DFT-r2SCAN predicts that orthorhombic MnPd₅ (Cmmm) has a volume per atom of 14.9 Å³/atom.
DFT-HSE06 predicts that monoclinic NaLiZnSnSe₄ (Pc) has a volume per atom of 27.3 Å³/atom.
PET-OMat-S (machine-learned potential) predicts that trigonal Ti₃MoAl₂ (P-3m1) has a volume per atom of 16.1 Å³/atom.
DFT-HSE06 predicts that monoclinic In₃GaN₂As₂ (Cm) (-0.5% biaxial strain in the (010) plane) has a volume per atom of 19.6 Å³/atom.
SevenNet-l3i5 (machine-learned potential) predicts that tetragonal GdGaAl₃ (I4mm) has a volume per atom of 19.7 Å³/atom.
DFT-HSE06 gives orthorhombic PtCuAl (Imm2) a volume per atom of 13.6 Å³/atom.
r2SCAN+SOC predicts that tetragonal Ti₂PdSb₃ (P-4m2) has a volume per atom of 20.3 Å³/atom.
DFT (LDA) gives CsCl-type cobalt monoaluminide (+2% biaxial strain in the (111) plane) a volume per atom of 11.2 Å³/atom.